Calculated properties

V6Cr5Ir in Immm by r²SCAN → electric field gradient V$_{zz}$ at Ir 2.61 ×10²¹ V/m², quadrupole asymmetry parameter for iridium 0.21, magnitude of the Ir quadrupole coupling constant 51.5 MHz, highest-frequency Ir NQR line 25.9 MHz
sodium lithium gold oxide (NaLi$_{4}$AuO$_{4}$) in C2/m, no. 12 by r²SCAN → electric field gradient V$_{zz}$ at Au 18.3 ×10²¹ V/m², quadrupole asymmetry parameter for gold 0.19
V6Cr5Ga in Immm by r2SCAN with spin–orbit coupling → magnetocrystalline anisotropy coefficient 0.024 MJ/m³, MAE 0.0021 meV per magnetic atom
melt-quenched amorphous arsenic-tellurium-selenium (15 at.% As, 24 at.% Te and 61 at.% Se) by r2SCAN with HSE06's shift → calculated optical band gap (Tauc) 1.205 eV
Ba8Bi4H2O in I4/mmm, electrons by r2SCAN with spin–orbit coupling (remark: The undoped crystal's own electrons and holes change the coefficient by 10 μV/K or more up to 10¹⁸ per cm³ at 600 K and up to 10¹⁹ at 900 K, and the second set's often at heavier doping and lower temperature too. Those values, of which some even have their sign reversed, hang on the gap, and on giving electrons and holes the same relaxation time. r2SCAN usually makes a gap too narrow) → maximum PF/τ at room temperature with a Seebeck coefficient of at least 100 μV/K in magnitude 3.4 ×10¹⁰ W/(m K² s), maximum PF/τ at 600 K with a Seebeck coefficient of at least 100 μV/K in magnitude 14 ×10¹⁰ W/(m K² s)
Fe2Pd3Cu3 in Immm by r2SCAN with spin–orbit coupling → orbital magnetic moment of iron with spins along the b axis 0.042 μ_B, Fe orbital magnetic moment (spin quantization axis along c) 0.064 μ_B
CsRbBiF6 in P-31c by HSE06 → calculated energy gap 1.57 eV
La2CoRh4P3 in P-4m2 by r2SCAN with spin–orbit coupling → magnetocrystalline anisotropy coefficient -0.24 MJ/m³, MAE -0.25 meV per magnetic atom
Zn$_{4}$P$_{6}$ON$_{12}$ in I$\bar{4}$3m, no. 217, at 300 kelvin by r²SCAN → four-phonon percentage of the total scattering rate of heat-carrying phonons 5, wave-like tunneling share of κ$_{L}$ in percent 1
copper gold indium sulfide (Cu$_{2}$AuInS$_{4}$) in I$\bar{4}$2m, no. 121 by r²SCAN → Cu RMS displacement per axis at 0 K 0.051 angstrom, Au RMS displacement per axis at 0 K 0.050 angstrom, In RMS displacement per axis at 0 K 0.043 angstrom, S RMS displacement per axis at 0 K 0.052 angstrom
radium chloride (RaCl$_{4}$) in C2/m, no. 12 by r2SCAN+rVV10 shifted to the HSE06 gap → reciprocal dispersive power 14
lanthanum cobalt arsenide (LaCo$_{2}$As$_{2}$) in P4/nmm, no. 129 by r2SCAN with spin–orbit coupling → La orbital magnetic moment (spin quantization axis along c) -0.004 μ_B, orbital moment of La for a-axis magnetisation -0.007 μ_B